DFT results

formula & case & theory & remark & log10 of the backward rate constant in s⁻¹ (300 °C, per site at unit coverages) \\
\hline
dissociation of adsorbed SiH₂Cl₂ into SiH₂Cl* and Cl* on the Ru/Si-terminated (110) surface of CsCl-type RuSi at an extra Si precoverage of 14.4 nm⁻² & 0.97 nm² cell & harmonic transition-state theory on rev-vdW-DF2 & this method missed its lab check on clean surfaces' barriers; the surface itself rearranges & 0.2 \\